DFT results

r2SCAN run on SrMoFe [Imma] finished: site magnetic moment (max.) = 3.02 μB, μ_0M = 0.00 T, magnitude of the spin polarization at the Fermi level = 0.00 %, energy advantage of parallel spin alignment over the best alternative arrangement = -112 meV per magnetic atom
r2SCAN+rVV10 run on Mn2TeCl2 [I-4m2] finished: site magnetic moment (max.) = 4.20 μB, μ_0M = 0.00 T, energy advantage of parallel spin alignment over the best alternative arrangement = -96 meV per magnetic atom
r2SCAN run on La4NiZr2N7 [Immm] finished: site magnetic moment (max.) = 0.69 μB, μ_0M = 0.05 T, magnitude of the spin polarization at the Fermi level = 100 %, energy advantage of parallel spin alignment over the best alternative arrangement = 4 meV per magnetic atom
r2SCAN+U run on Li2FeMoO4 [I-4m2] finished: site magnetic moment (max.) = 3.92 μB, μ_0M = 0.00 T, energy advantage of parallel spin alignment over the best alternative arrangement = -192 meV per magnetic atom
r2SCAN run on Sc5MgSi [P2_1/m] (remark: the magnetic order is undecided) finished: site magnetic moment (max.) = 0.28 μB, μ_0M = 0.00 T, magnitude of the spin polarization at the Fermi level = 0.00 %, energy advantage of parallel spin alignment over the best alternative arrangement = -3 meV per magnetic atom
r2SCAN+rVV10 run on YBiCoS5 [Cmme] (remark: the magnetic order is undecided) finished: site magnetic moment (max.) = 2.23 μB, μ_0M = 0.00 T, magnitude of the spin polarization at the Fermi level = 0.00 %
r2SCAN run on Gd3O4 [C2/m] finished: site magnetic moment (max.) = 6.86 μB, μ_0M = 0.00 T, energy advantage of parallel spin alignment over the best alternative arrangement = -11 meV per magnetic atom
r2SCAN+rVV10 run on Mn2GeSe5 [P3m1] (remark: the magnetic order is undecided) finished: site magnetic moment (max.) = 3.53 μB, μ_0M = 0.43 T, magnitude of the spin polarization at the Fermi level = 87 %, energy advantage of parallel spin alignment over the best alternative arrangement = 3 meV per magnetic atom
r2SCAN run on Ti6Ge [P31m] (remark: the magnetic order is undecided) finished: site magnetic moment (max.) = 0.59 μB, μ_0M = 0.06 T, magnitude of the spin polarization at the Fermi level = 7 %
r2SCAN+U run on MgFeHfVO6 [R3] finished: site magnetic moment (max.) = 3.93 μB, μ_0M = 0.33 T, energy advantage of parallel spin alignment over the best alternative arrangement = -109.7 meV per magnetic atom
r2SCAN+U run on CuNiGeO4 [Imma] finished: site magnetic moment (max.) = 1.69 μB, μ_0M = 0.00 T, energy advantage of parallel spin alignment over the best alternative arrangement = -3 meV per magnetic atom
r2SCAN run on Ti2MoCr [Pmma] finished: site magnetic moment (max.) = 2.39 μB, μ_0M = 0.00 T, magnitude of the spin polarization at the Fermi level = 0.00 %, energy advantage of parallel spin alignment over the best alternative arrangement = -214 meV per magnetic atom